Calculated properties

At the rVV10 level, SnBi4O7 in P-3m1, trigonal shows a cell volume per atom of 17.3 Å3/atom. At the r2SCAN+rVV10 level, MgCdHg3O5 in P1, triclinic shows a cell volume per atom of 15.3 Å3/atom. At the PET-OMat-S (machine-learned potential) level, B2AsSb in P-4m2, tetragonal shows a cell volume per atom of 16.2 Å3/atom. At the r2SCAN level, InAlAsSb in Pmm2, orthorhombic shows a cell volume per atom of 28.7 Å3/atom.